Computed values

r2SCAN predicts that the (100) surface plane of NaMgF3 (Pnma, orthorhombic) has a surface formation energy of 0.81 J/m2. r²SCAN+U predicts that the (01-12) surface plane of FeCrO3 (R3c, rhombohedral) has a surface formation energy of 1.51 J/m2. r2SCAN gives the (310) surface plane of Ru2B (P42/mnm, tetragonal) a surface formation energy of 1.75 J/m2. r2SCAN predicts that the (001) surface plane of ScAlO3 (Pnma, orthorhombic) has a surface formation energy of 0.66 J/m2. r²SCAN+rVV10 predicts that the (100) surface plane of Au2Hg (Immm, orthorhombic) has a surface formation energy of 0.87 J/m2. r2SCAN predicts that the (112) surface plane of GdYH2O2 (P-4m2, tetragonal) has a surface formation energy of 1.08 J/m2. r2SCAN gives the (100) surface of CdZnGe2P4 (I-4) a surface formation energy of 0.81 J/m2. r2SCAN predicts that the (001) surface of chalcopyrite ZnGeSb2 (I-42d) (remark: may be polar) has a surface formation energy of 0.64 J/m2.